Computed values

Crystal, Symmetry, System, Method, Electron affinity [eV]
As1 In3 P1 Sb1 (010) surface, Imm2, 10.9 Å film, DFT-r2SCAN, 4.04
Al2NP, P3m1, "(11-20) surface, 7.0 Å film", revPBE, 3.64